Simulation summary

The point defect v_Nb^{0} in HfNbMo2N4 in P3m1 (cell size N_atoms = 32) was studied in HSE03, where its density of states within about 0.4 eV of the Fermi level equals 0.395 states/eV per atom.
Within DFT-r2SCAN, a neutral In vacancy in Pt4InP in P4/mmm (24-atom cell, from the pure elements) is found to have a formation energy of 3.74 eV.
Within PBEsol+DMFT, the point defect P_As (next to 6 Cr and 3 Ti) in TiCrAs in P-62m (1/9 substitution) is found to have a largest lasting moment of a d shell in the paramagnet of 0.346 μB and a largest instantaneous moment of a d shell of 1.986 μB.
KHgSe in C2/m was studied in PET-MAD-S 1.6+D3(BJ) (machine-learned potential), where its formation energy equals -0.84 eV/atom.
Within rev-vdW-DF2, a two-dimensional (2D) nanosheet of titanium dichloride in Fmm2 (4 layers thick) is found to have an ionization potential of 4.45 eV.
Within PET-OMat-S (machine-learned potential), NbMo3WAl in Cm is found to have a shear modulus (Hill average) of 80.22 GPa, a Young's modulus (Hill average) of 213.1 GPa, a highest zone-centre vibration of the computed cell of 306.5 cm⁻¹, an energy of mixing from Mo4WAl and Nb4WAl in the C2/m structure of 1.256 meV/atom, a Poisson's ratio (Hill average) of 0.328 and a longitudinal speed of sound in a polycrystal of 5.571 km/s.
a (11-20)-oriented V2Mn3CoSi2 surface in R3m (9.9 Å slab) was studied in PET-OMat-S (machine-learned potential), where its surface energy equals 2.49 J/m2.
Within DFT-HSE06, the point defect Sr_V in L12 VPd3 (1/8 substitution) (remark: doubtful: it includes the strain energy of another functional's geometry) is found to have a substitution energy of -0.06 eV.